First-principles data

Formula & System & Method & Remark & Result \\
\hline
amorphous HfO$_{2}$ film surface with an areal OH density of 6.7/nm² & reaction O-H* + HfCl4 → O-HfCl3* + HCl at a full inhibitor layer of 1,2-ethanedithiol (bound by ethanedithiol + OH* → C2H5S2* + H2O; 3.3 per nm²), less one molecule per cell,, 1.19 nm² cell, gas at 10 Pa & transition-state theory on rev-vdW-DF2//r2SCAN+rVV10 & not checked against measurements; an unconfirmed saddle; one patch of a glass that a learned potential made; with estimated vibrations & Arrhenius activation energy of the reaction from the adsorbed state (250 °C) 0.86 eV; log10 of the rate constant of the reaction from the adsorbed state in s⁻¹ (250 °C) 4.8; log10 of the reaction probability per collision (250 °C) -2.4 \\
methylated amorphous SiO$_{2}$ with 2.8 × 10¹⁴ Si-CH$_{3}$/cm² and 1.4 × 10¹⁴ OH/cm² (SiOCH model) & reaction OH* + Si(OH)(OtBu)3 → C12H27O4Si* + H2O (Si(OH)(OtBu)3 = tris(tert-butoxy)(hydroxy)silane) at a full inhibitor layer of (dimethylamino)trimethylsilane (bound by SiMe3(NMe2) + H* → SiC3H9* + C2H7N; 0.7 per nm²), 1.45 nm² cell, gas at 10 Pa & transition-state theory on HSE06-D3(BJ)//r2SCAN+rVV10 & not checked against measurements; one patch of a glass that a learned potential made; the slab may have a lower form; with estimated vibrations & Arrhenius activation energy of the reaction from the adsorbed state (250 °C) 1.76 eV; log10 of the rate constant of the reaction from the adsorbed state in s⁻¹ (250 °C) -4.8; log10 of the reverse rate constant in s⁻¹ (250 °C) 9.6; log10 of the reaction probability per collision (250 °C) -16.0 \\
bare rhodium(111) & reaction Ru(EtCp)2 → C14H17Ru* + H* (by C-H scission; Ru(EtCp)2 = bis(ethylcyclopentadienyl)ruthenium) at a full inhibitor layer of aniline (bound by aniline → C6H6N* + ½ H2; 3.0 per nm²), 0.99 nm² cell, gas at 10 Pa & transition-state theory on r2SCAN+rVV10 & not checked against measurements; crowded by its periodic images; r2SCAN+rVV10's magnetism here may be an artefact; with estimated vibrations & Arrhenius activation energy of the reaction from the adsorbed state (250 °C) 1.72 eV; log10 of the prefactor of the reaction from the adsorbed state in s⁻¹ (250 °C) 13.0; log10 of the rate constant of the reaction from the adsorbed state in s⁻¹ (250 °C) -3.5 \\
Si(100)-(2×1):H with one H per dimer atom & reaction MoO2(acac)2 → MoC10H14O5* + O* (MoO2(acac)2 = bis(acetylacetonato)dioxomolybdenum), 2.36 nm² cell, gas at 10 Pa & transition-state theory on optB88-vdW//r2SCAN+rVV10 & r2SCAN+rVV10 missed its lab check on sticking probabilities & Arrhenius activation energy of the reaction from the adsorbed state (250 °C) 0.58 eV; log10 of the rate constant of the reaction from the adsorbed state in s⁻¹ (250 °C) 5.9; log10 of the forward rate per site in s⁻¹, ignoring the reverse reaction (250 °C) 0.9 \\
bare Ru(0001) & reaction HfCp(NMe2)3 → C11H22HfN3* + H* (by C-H scission; HfCp(NMe2)3 = (cyclopentadienyl)tris(dimethylamido)hafnium) at a full inhibitor layer of octylphosphonic acid (bound by OctPO3H2 → PC8H18O3* + ½ H2; 5.7 per nm²), 1.57 nm² cell, gas at 10 Pa & transition-state theory on optB88-vdW//r2SCAN+rVV10 & not checked against measurements; a structure isn't fully relaxed; a surface atom is drawn up, over an unknown barrier; from a constrained structure, not a true saddle; with estimated vibrations & Arrhenius activation energy of the reaction from the adsorbed state (250 °C) 8.54 eV; log10 of the rate constant of the reaction from the adsorbed state in s⁻¹ (250 °C) -73.9; log10 of the reaction probability per collision (250 °C) -87.5 \\
bare W(110) & reaction Al(iBu)3 → C12H26Al* + H* (by C-H scission; Al(iBu)3 = triisobutylaluminium) at a full inhibitor layer of butanethiol (bound by BuSH → C4H9S* + ½ H2; 6.1 per nm²), less one molecule per cell,, 1.48 nm² cell, gas at 10 Pa & transition-state theory on r2SCAN+rVV10 & not checked against measurements; an unconfirmed saddle; the reference layer relaxed to a lower form; with estimated vibrations & Arrhenius activation energy of the reaction from the adsorbed state (250 °C) 1.03 eV; log10 of the prefactor of the reaction from the adsorbed state in s⁻¹ (250 °C) 11.8; log10 of the rate constant of the reaction from the adsorbed state in s⁻¹ (250 °C) 1.8; log10 of the reverse rate constant in s⁻¹ (250 °C) 7.8; log10 of the reaction probability per collision (250 °C) -11.7 \\
disordered RuO$_{2}$/Ru(0001) with 3.8 OH nm⁻², a stand-in for ruthenium's native oxide & reaction O-H* + Ru(acac)3 → O-Ru(acac)2* + Hacac (Ru(acac)3 = tris(acetylacetonato)ruthenium), 1.57 nm² cell, gas at 10 Pa & transition-state theory on r2SCAN+rVV10 & this method missed its lab check on sticking probabilities; one patch of a glass that a learned potential made & Arrhenius activation energy of the reaction from the adsorbed state (250 °C) 1.27 eV; log10 of the prefactor of the reaction from the adsorbed state in s⁻¹ (250 °C) 13.0; log10 of the rate constant of the reaction from the adsorbed state in s⁻¹ (250 °C) 0.8; log10 of the reverse rate constant in s⁻¹ (250 °C) 3.4; log10 of the reaction probability per collision (250 °C) -3.7 \\
amorphous Al$_{2}$O$_{3}$ film surface with an areal OH density of 7.2/nm² & reaction O-H* + GaCl3 → O-GaCl2* + HCl at a full inhibitor layer of aniline (bound by aniline + OH* → C6H6N* + H2O; 4.5 per nm²), less one molecule per cell,, 1.11 nm² cell, gas at 10 Pa & transition-state theory on r2SCAN+rVV10 & not checked against measurements; one patch of a glass that a learned potential made; the slab has a lower form; with estimated vibrations & Arrhenius activation energy of the reaction from the adsorbed state (250 °C) 0.89 eV; log10 of the prefactor of the reaction from the adsorbed state in s⁻¹ (250 °C) 13.1; log10 of the rate constant of the reaction from the adsorbed state in s⁻¹ (250 °C) 4.5; log10 of the reverse rate constant in s⁻¹ (250 °C) 8.5; Arrhenius activation energy of desorption of the gaseous product (250 °C) 0.40 eV; log10 of the prefactor of desorption of the gaseous product in s⁻¹ (250 °C) 15.0 \\
bare copper(111) & reaction Ta(NtBu)(NMe2)3 → C10H26N4Ta* + H* (by C-H scission; Ta(NtBu)(NMe2)3 = (tert-butylimido)tris(dimethylamido)tantalum), 1.48 nm² cell, gas at 10 Pa & transition-state theory on rev-vdW-DF2//r2SCAN+rVV10 & this method missed its lab check on sticking probabilities & Arrhenius activation energy of the reaction from the adsorbed state (250 °C) 0.82 eV; log10 of the rate constant of the reaction from the adsorbed state in s⁻¹ (250 °C) 6.2; log10 of the reverse rate constant in s⁻¹ (250 °C) 9.1; log10 of the reaction probability per collision (250 °C) -3.8 \\
bare platinum(111) & reaction MoO2(acac)2 → C10H13MoO6* + H* (by C-H scission; MoO2(acac)2 = bis(acetylacetonato)dioxomolybdenum), 1.67 nm² cell, gas at 10 Pa & transition-state theory on optB88-vdW//r2SCAN+rVV10 & r2SCAN+rVV10 missed its lab check on sticking probabilities; its electronic state is in doubt & Arrhenius activation energy of the reaction from the adsorbed state (250 °C) 0.64 eV; log10 of the rate constant of the reaction from the adsorbed state in s⁻¹ (250 °C) 9.2; log10 of the reverse rate constant in s⁻¹ (250 °C) 3.0; log10 of the reaction probability per collision (250 °C) 0.0 \\
bare TiN(100) & reaction Mo(MeCp)(CO)2(NO) → O* + C8H7MoNO2* (Mo(MeCp)(CO)2(NO) = dicarbonyl(methylcyclopentadienyl)(nitrosyl)molybdenum) at a full inhibitor layer of aniline (bound by aniline → C6H6N* + ½ H2; 4.5 per nm²), less one molecule per cell,, 1.78 nm² cell, gas at 10 Pa & transition-state theory on r2SCAN+rVV10 & not checked against measurements; from a constrained structure, not a true saddle; its electronic state is in doubt; the top may be a constrained point on the way into the layer; with estimated vibrations & Arrhenius activation energy of the reaction from the adsorbed state (250 °C) 0.59 eV; log10 of the prefactor of the reaction from the adsorbed state in s⁻¹ (250 °C) 12.1; log10 of the rate constant of the reaction from the adsorbed state in s⁻¹ (250 °C) 6.3 \\
amorphous Si$_{3}$N$_{4}$ surface with 4.3 NH$_{2}$ nm⁻² and 4.3 NH nm⁻² & reaction [C8H17O3P]H* + Ru(EtCp)2 → [C8H17O3P]Ru(EtCp)* + EtCpH (Ru(EtCp)2 = bis(ethylcyclopentadienyl)ruthenium) at a full inhibitor layer of octylphosphonic acid (bound by OctPO3H2 + NH2* → PC8H18O3* + NH3; 4.3 per nm²), 1.16 nm² cell, gas at 10 Pa & transition-state theory on optB88-vdW//r2SCAN+rVV10 & not checked against measurements; from a constrained structure, not a true saddle; its edge-sharing tetrahedra may be unusually reactive; one patch of a glass that a learned potential made; the slab has a lower form; with estimated vibrations & Arrhenius activation energy of the reaction from the adsorbed state (250 °C) 7.67 eV; log10 of the rate constant of the reaction from the adsorbed state in s⁻¹ (250 °C) -61.0; log10 of the reaction probability per collision (250 °C) -72.4 \\
bare cubic TaN(100), distorted & reaction Hf(NMe2)4 → C8H23HfN4* + H* (by C-H scission, on the surface's metal atoms; Hf(NMe2)4 = tetrakis(dimethylamido)hafnium) at a full inhibitor layer of (dimethylamino)trimethylsilane (bound by SiMe3(NMe2) → SiC5H14N* + ½ H2; 1.9 per nm²), less one molecule per cell,, 1.54 nm² cell, gas at 10 Pa & transition-state theory on optB88-vdW//r2SCAN+rVV10 & not checked against measurements; its electronic state is in doubt; the ideal slab's distortion is peculiar to this cell; with estimated vibrations & Arrhenius activation energy of the reaction from the adsorbed state (250 °C) 1.23 eV; log10 of the rate constant of the reaction from the adsorbed state in s⁻¹ (250 °C) 1.2; log10 of the reaction probability per collision (250 °C) -10.3 \\
bare Si0.5Ge0.5(100), with buckled dimers (p(2×2)) & reaction SiCl4 → SiCl3* + Cl*, 1.22 nm² cell, gas at 10 Pa & transition-state theory on rev-vdW-DF2//r2SCAN+rVV10 & this method missed its lab check on sticking probabilities; a lower path may exist; one random arrangement of the alloy; the saddle covers only part of the step & Arrhenius activation energy of the reaction from the adsorbed state (250 °C) 0.40 eV \\
bare molybdenum(110) & reaction MoO2Cl2 → MoOCl2* + O* at a full inhibitor layer of butanethiol (bound by BuSH → C4H9S* + ½ H2; 5.9 per nm²), less one molecule per cell,, 1.54 nm² cell, gas at 10 Pa & transition-state theory on r2SCAN+rVV10 & not checked against measurements; from a constrained structure, not a true saddle; the adsorbed precursor is ionized, so this holds only at about one per cell; the top may be a constrained point on the way into the layer; with estimated vibrations & Arrhenius activation energy of the reaction from the adsorbed state (400 °C) 0.34 eV; log10 of the prefactor of the reaction from the adsorbed state in s⁻¹ (400 °C) 12.2; log10 of the rate constant of the reaction from the adsorbed state in s⁻¹ (400 °C) 9.6 \\
amorphous MoO3 with 4.1 OH per nm² (a model of molybdenum's native oxide), carrying the product of Ru(cymene)(chd) → Ru(cymene)* + chd & reaction Ru(cymene)* + H2 → Ru(H2)* + cymene, 1.46 nm² cell, gas at 10 Pa & transition-state theory on HSE06-D3(BJ)//r2SCAN+rVV10 & not checked against measurements; a lower path may exist; from a constrained structure, not a true saddle; includes a rearrangement of the surface; one patch of a glass that a learned potential made; the precursor's own reaction is doubtful; with estimated vibrations & Arrhenius activation energy of the reaction from the adsorbed state (250 °C) 1.39 eV; log10 of the rate constant of the reaction from the adsorbed state in s⁻¹ (250 °C) 0.9 \\